formula  space group  theory  remark  result
K3Mo2Br9  P63/m  r2SCAN + SOC  -  orbital magnetic moment of molybdenum with spins along [1 0.36 0] -0.012 Bohr magnetons; orbital magnetic moment of molybdenum with spins along [0.18 1 0] -0.012 Bohr magnetons
monolayer BiOI on In(101)  -  r2SCAN+rVV10 with HSE06 band edges  this method failed a lab check: a barrier's change between two contacts, against spectra  barrier height Φ$_{Bn}$ -0.51 eV